Simulation summary

anatase titania, Ga_Ti by HSE06 (remark: the host's gap is unsure; not checked against measurements) -> E(+3/+2) - E_VBM 0.70 eV, E_CBM - E(+3/+2) 2.99 eV
hydroxylated β-Ga2O3(010) slab carrying 5.8 bridging and 5.8 terminal OH groups per square nanometer, band of the bend of OH bonded to Ga (mixed with the bend of OH bonded to two Ga; the 3rd highest in wavenumber of 4 such; one mode per cell), computational cell 1.4 nm² in area by r²SCAN+rVV10 (remark: noisy force constants) -> proportion of the band due to the named motion 72 %
gas-phase dissociative attachment of an electron to La(SiH3)3 (ionic fragment: rearranged La(SiH3)2⁻, neutral fragment: SiH3) by B2GP-PLYP-D3(BJ)//ωB97X-D3(BJ) (remark: not checked against measurements) -> minimum energy thermochemically required for the reaction at 0 K 0.74 eV
amorphous HfO2 with 6.7 OH per nm², reaction O-H* + ZrCl4 → O-ZrCl3* + HCl, 1.19 nm² cell, gas at 10 Pa by transition-state theory on ωB97M-V//r²SCAN+rVV10 (remark: r2SCAN+rVV10 missed its lab check on sticking probabilities; includes a surface proton's move; one patch of a glass that a learned potential made; with estimated vibrations) -> Arrhenius activation energy referenced to the adsorbed state at 250 °C 1.07 eV, log10 k_fwd (k_fwd in s⁻¹, adsorbed reactant) at 250 °C 2.6, log10(k_rev/s⁻¹) at 250 °C 10.3
the aqueous cleavage of the Si-O bond of Si(CH2SiH3)(OH)2-OSiH3 (a cluster model of a low-k film or a silane's monolayer) by H3PO4, 3 further explicit waters, etchant at 1 mol/L, associative path by ωB97M-V/SMD//B3LYP-D4 (remark: this method missed its lab check) -> product-complex free energy at 25 °C, referenced to the free reactants 22.2 kJ mol⁻¹
4H-silicon carbide, nearest-neighbor Vac_C–P_C pair, 4H polytype, -1 charge state, C site with 4 Si neighbors at 1.88–1.90 Å by r2SCAN (remark: such values missed their lab check; the frozen core may make Si's shifts 10 to 20% too large) -> Si 2p XPS binding energy shift from the pristine host (initial-state approximation, one atom 2.1 Å away from the defect center) -0.41 eV, initial-state Si 2p core-level binding-energy shift relative to the perfect crystal (single atom 2.2 Å from the defect center, lower value of the 2 inequivalent sites at that distance) -0.43 eV, initial-state chemical shift of the silicon 2p binding energy, referenced to the perfect lattice, for the atom with the higher value of 2 distinct kinds lying 2.2 Å from the centre of the defect -0.21 eV, Si 2p XPS binding energy shift from the pristine host (initial-state approximation, one atom 2.3 Å away from the defect center) -0.82 eV, Si 2p binding-energy shift from the defect-free crystal in the initial-state approximation (average of 2 atoms 3.4 Å from the defect center) -0.93 eV, initial-state Si 2p core-level binding-energy shift relative to the perfect crystal (single atom 4.6 Å from the defect center, lower value of the 2 inequivalent sites at that distance) -0.92 eV
NiAl(110) with a terrace Cl coverage of 4.3 nm⁻², etch step *AlCl2 + *Cl → AlCl3(g) (the Al is an adatom, and takes Cl from the terrace), periodic surface cell, 0.92 nm² in area by rev-vdW-DF2//r²SCAN+rVV10 (remark: not checked against measurements) -> net reaction energy after product desorption 1.71 eV, reaction energy to the adsorbed products, before desorption -0.09 eV, E_des(product) 1.80 eV
gas-phase dissociation C5F12 → n-C4F9 + CF3, parent molecule: perfluoropentane by PBE0-D3(BJ)//ωB97X-D3(BJ) (remark: not checked against measurements) -> bond dissociation energy at 0 K 3.58 eV
the reaction RuCl(CO)3* + AlH3Cl* → RuHCl(CO)3* + AlH2Cl* on Ru(0001) by RPBE//rev-vdW-DF2 (remark: only an estimate, as no saddle converged) -> Ea relative to separately adsorbed reactants 0.96 eV
gaseous SbH2(iPr), name: dihydrido(isopropyl)antimony by binary-encounter-Bethe (BEB) theory on Hartree-Fock orbitals with an ωB97M-V threshold (remark: not checked against measurements) -> 70 eV total electron ionisation (EI) cross-section 13.6 Å², 100 eV total electron ionisation (EI) cross-section 12.8 Å², 200 eV total electron ionisation (EI) cross-section 9.76 Å², 500 eV total electron ionisation (EI) cross-section 5.54 Å², 1000 eV total electron ionisation (EI) cross-section 3.31 Å²
clean Ge(001)-2×1, strained by −1.5% in its plane, reaction SiH4(g) → SiH3* + H* (dissociative adsorption) at the two atoms of one dimer (bare Ge and bare Ge), 2.48 nm² cell by r²SCAN+rVV10 -> zero-point energy correction to the activation energy from the adsorbed state -0.05 eV, ZPE correction to the transition state energy, referenced to the separated reactants -0.02 eV, change in the pre-reaction adsorption energy on including ZPE 0.03 eV, ΔE_ZPE of the product state, referenced to the separated reactants 0.03 eV
amorphous In-Ga-Zn oxide (In:Ga:Zn = 5:1:3), O atom (bonded to 2 In and 1 Ga; 3.39 Å from the defect) at an O vacancy holding two H (charge +2; as one H on metal and a hydroxyl; the missing O was bonded to 3 In and 1 Zn; nearest metals In at 2.0 Å, In at 2.5 Å, In at 2.6 Å, Zn at 2.6 Å and In at 3.6 Å) by r2SCAN (remark: not checked against measurements; a learned potential made the glass; without the cell's charged background, about 0.2 eV higher per unit of positive charge; with the core hole its sign may differ) -> initial-state oxygen 1s core-electron binding energy minus its mean value in the film without defects -0.26 eV, O 1s binding energy shift without final-state effects, relative to the same atom in the absence of the defect 0.32 eV
surface dissociation step TiI2* + * → TiI* + I* on N/Ti-terminated TiN(100) by rev-vdW-DF2 (remark: the saddle has no imaginary mode on a rigid slab) -> length of the breaking Ti-I bond in the transition state 5.44 Å, total net Bader charge of the adsorbed species in the TS geometry -0.17 e, ΔE_ZPE‡ for the forward reaction -0.01 eV
gas-phase reaction TaF4(OiPr) → TaHF4 + Me2CO by ωB97M-V//PBE0-D3(BJ) (remark: not checked against measurements) -> reaction enthalpy at 298 K 213.5 kJ mol⁻¹, Gibbs energy change on reaction at 298 K and 1 bar 166 kJ mol⁻¹, Gibbs energy change on reaction at 500 K and 1 bar 131 kJ mol⁻¹, Gibbs energy change on reaction at 700 K and 1 bar 96 kJ mol⁻¹
Pd5SnP in P4/mmm, r2SCAN structure by LAK -> product of bulk resistivity and electron mean free path for current along a, with constant mean free path 13.5 ×10⁻¹⁶ Ω m², ρλ along the c axis at constant λ 14.1 ×10⁻¹⁶ Ω m², ρ·λ (constant-MFP model, with ρ taken as 3/Tr σ) 13.7 ×10⁻¹⁶ Ω m²
β-silicon nitride, Mg_Si, charge -2, Cs symmetry, atom: the defect's Mg, with 4 N as neighbours by r2SCAN -> on-site IFC along the stiffest principal axis (rest of the lattice fixed) 21.4 eV/Å², second-largest eigenvalue of the single-atom Hessian (all other atoms frozen) 18.2 eV/Å², on-site IFC (softest axis, other atoms fixed) 15.7 eV/Å²